DFT results

amorphous indium gallium zinc oxide with an atomic ratio of In:Ga:Zn = 10:1:1, O atom (neighbours In at 2.07 Å (which has 5 O), In at 2.10 Å (6 O), In at 2.13 Å (6 O); 2.88 Å from the defect) at an O vacancy (charge 0; the missing O was bonded to 3 In; nearest metals In at 1.9 Å, In at 2.0 Å, In at 2.3 Å, In at 3.5 Å and In at 3.8 Å); LAK on r2SCAN geometries (remark: such values missed their lab check; a learned potential made the glass; it may ionize in a larger cell); quadrupole coupling C_Q of ¹⁷O 5.37 MHz; field-gradient asymmetry η 0.24
InGaZnO₄ (amorphous), O atom (bonded to 1 In, 1 Ga and 1 Zn; to 1 In, 1 Ga and 2 Zn without the defect; 3.01 Å from the defect) at interstitial H (charge -1; as H on metal; nearest metals Ga at 1.6 Å, Zn at 1.8 Å, Zn at 2.9 Å, Zn at 3.2 Å and Zn at 3.3 Å); r2SCAN (remark: such values missed their lab check; a learned potential made the glass; the structure isn't a minimum in HSE06; usually not the lowest form at this charge); quadrupole coupling C_Q of ¹⁷O 5.45 MHz; field-gradient asymmetry η 0.23
amorphous indium gallium zinc oxide with an atomic ratio of In:Ga:Zn = 3:1:2, O atom (bonded to 2 In and 1 Zn at 1.94 to 2.06 Å), sample 1, generated by quenching, no defect introduced; HSE06 on r2SCAN geometries (remark: such values missed their lab check; a learned potential made the glass); quadrupole coupling C_Q of ¹⁷O 5.03 MHz
amorphous indium gallium zinc oxide with an atomic ratio of In:Ga:Zn = 2:1:1, O atom (bonded to 1 In, 1 Ga and 2 Zn; 3.38 Å from the defect) at an O vacancy (charge 0; the missing O was bonded to 2 In and 1 Ga; nearest metals Ga at 1.6 Å, In at 1.9 Å, In at 2.6 Å, Zn at 2.7 Å and Zn at 2.9 Å); HSE06 on r2SCAN geometries (remark: such values missed their lab check; a learned potential made the glass); quadrupole coupling C_Q of ¹⁷O -3.98 MHz
amorphous indium gallium zinc oxide with an atomic ratio of In:Ga:Zn = 1:2:1, O atom (bonded to 2 In, 1 Ga and 1 Zn at 1.99 to 2.20 Å), sample 1, generated by quenching, no defect introduced; LAK on r2SCAN geometries (remark: such values missed their lab check; a learned potential made the glass); quadrupole coupling C_Q of ¹⁷O -2.35 MHz
Ga₂O₃ (amorphous), O atom (bonded to 3 Ga; 3.66 Å from the defect) at interstitial H (charge +1; as a hydroxyl; nearest metals Ga at 2.4 Å, Ga at 2.6 Å, Ga at 2.6 Å, Ga at 3.1 Å and Ga at 3.4 Å); HSE06 on r2SCAN geometries (remark: such values missed their lab check; a learned potential made the glass; includes a lasting rearrangement of the glass); quadrupole coupling C_Q of ¹⁷O 5.85 MHz
amorphous indium gallium zinc oxide with an atomic ratio of In:Ga:Zn = 1:1:4, O atom (of a hydroxyl; neighbours Zn at 2.06 Å (which has 3 O), In at 2.27 Å (6 O), In at 2.34 Å (6 O); H at 0.968 Å; 0.97 Å from the defect) at interstitial H (charge -1; as a hydroxyl; nearest metals Zn at 2.3 Å, In at 2.6 Å, Ga at 2.7 Å, In at 2.8 Å and Ga at 2.8 Å); HSE06 on r2SCAN geometries (remark: such values missed their lab check; a learned potential made the glass; it may ionize in a larger cell; metals trap two of the electrons, and in HSE06 such forms are almost never as stable as charge +1); quadrupole coupling C_Q of ¹⁷O -6.34 MHz; field-gradient asymmetry η 0.63
amorphous In-Ga oxide (In:Ga = 1:1), O atom (bonded to 2 In and 1 Ga; 1.88 Å from the defect) at interstitial H (charge -1; as a hydroxyl; nearest metals Ga at 2.5 Å, In at 2.6 Å, Ga at 2.8 Å, In at 3.2 Å and In at 3.3 Å); HSE06 on r2SCAN geometries (remark: such values missed their lab check; a learned potential made the glass; metals trap two of the electrons, and in HSE06 such forms are almost never as stable as charge +1); quadrupole coupling C_Q of ¹⁷O -5.00 MHz